DFT results

| compound | space group | system | functional | remark | result |
|---|---|---|---|---|---|
| SnPd14Ti | P4/mmm | neutral vacant Pd site (site 4 of 5), 32 atoms per supercell, pure elements as reference | optPBE-vdW | doubtful: it includes the strain energy of another functional's geometry | ΔE_f 0.74 eV |
| Zn6Cu2Mn | C2/m | - | HSE06 | not the ground state; doubtful: it includes the strain energy of another functional's geometry | E_form 0.00 eV atom⁻¹ |
| Nb2ZrHfN4 | P-1 | substitutional O on the N site (next to 1 Hf, 3 Nb and 2 Zr), on 1 of 16 sublattice sites | SevenNet-0 (machine-learned potential) | - | substitutional energy -0.63 eV |
| Ca8Mg2Rh | C2/m | (001) surface, 20.1 Å film | PBEsol | - | surface energy per unit area 0.54 J/m² |
| Lu2Ge2O7 | C2/m | - | r2SCAN | - | CBM effective mass 0.41 mₑ |
| Al3PAs2 | Pm | neutral P-on-Al antisite (site 3 of 6), 48-atom cell, from the pure elements | MS1 | doubtful: it includes the strain energy of another functional's geometry | ΔE_f 3.37 eV |
| Ag3PdZn2Si4 | C2 | - | HSE12 | doubtful: the cell and its end members may not have kept one structure | excess enthalpy over a mechanical mixture of C2/m Pd2ZnSi2 and C2/m Ag2ZnSi2 -5.226 meV atom⁻¹ |
| TaBiO4 | P-1 | substitutional P on the O site (site 3 of 8), on 1 of 16 sublattice sites | HSE06 | - | cell parameter a 5.735 angstrom; unit cell dimension b 7.987 angstrom; c-axis lattice parameter 7.719 angstrom; average of the 2 shortest interatomic distances from the doping site 2.531 angstrom; relative change in volume per atom 5.554 % |
| Pt3Rb2S4(110) surface | Fmmm | film thickness 5.5 Å | SevenNet-0 (machine-learned potential) | - | surface energy per unit area 0.56 J/m² |
| SnInBr3(11-20) surface | R3c | film thickness 11.9 Å | PBEsol | - | ⟨d_NN⟩ 2.828 angstrom; vertical distance between the film's topmost and bottommost nuclei 10.18 angstrom; min. internuclear distance 2.647 angstrom |
| Ge3Si3N8 | P-6 | neutral F at an interstitial site, 28-atom simulation cell | LAK | - | net spin magnetization integrated over the cell 0.918 Bohr magnetons; maximum local spin moment 0.409 Bohr magnetons |
| InAl3Ga4As6Sb2 | Cm | - | r2SCAN | - | E_form -0.40 eV atom⁻¹ |
| Pb8Te | - | (001) thin film, ca. 10 Å thick, outermost lead exchanged for strontium | SG4 | - | computed E_g 0.00 eV |
| Ni2Nb(10-10) surface | P63/mmc | film thickness 8.2 Å | PBEsol | - | surface energy per unit area 2.65 J/m² |
| CoZrHfSi2 | C2/m | - | r2SCAN | - | E_form -0.88 eV atom⁻¹ |
| GaCoTaLi | F-43m | - | PBEsol | - | single-crystal elastic constant C44 129.9 GPa; Hill-averaged Poisson ratio 0.248; longitudinal sound velocity v_l (polycrystalline) 5.417 km/s; shear sound speed (polycrystalline) 3.136 km/s; Debye temperature from elastic wave velocities 446.4 K |
| AlMo4W | P-1 | - | HSE06 | - | mean atomic volume 15.3 Å³ per atom |
| Y2Sb4O8BrCl | I4/mmm | - | PBEsol | - | bulk elastic modulus 83 GPa |
| Cs2Ag4BrCl5 | Amm2 | - | SevenNet-l3i5 (machine-learned potential) | - | shear sound speed (polycrystalline) 1.034 km/s; Debye temperature from elastic wave velocities 105.9 K |
| GaCu2LaGe | I4mm | neutral vacant Cu site, 25 atoms per supercell, pure elements as reference | HSE06 | doubtful: it includes the strain energy of another functional's geometry | ΔE_f 1.15 eV |
| Al6PAs3Sb2 | P3m1 | neutral Al vacancy (site 5 of 6), 48-atom cell, from the pure elements | MACE-MPA-0 (machine-learned potential) | - | ΔE_f 2.45 eV |
| NbPt6In | P4/mmm | Ti substituting for Nb, 1 in 4 | r2SCAN | - | cell parameter a 3.988 angstrom; c-axis lattice parameter 7.973 angstrom; average of the 12 shortest interatomic distances from the doping site 2.773 angstrom; relative change in volume per atom -0.536 % |
| Al2GaAs3 | Pm | neutral vacant Ga site (site 1 of 2), 24-atom simulation cell | PBEsol+D3 | doubtful | computed largest energy gap near the Fermi level 1.030 eV |
| Ti6C2N(100) surface | P42/mnm | film thickness 7.4 Å | LDA | doubtful: it includes the strain energy of another functional's geometry | surface energy per unit area 3.19 J/m² |